formula & functional & remark & bond dissociation enthalpy at 298 K [kJ/mol] \\
\hline
gas-phase reaction Fe(CO)4(PH3) → Fe(CO)4 + PH3 & ωB97M(2)//PBE0-D3(BJ) & this method missed its lab check; far from the other functionals; a ground state's spin is unsure & 243.9 \\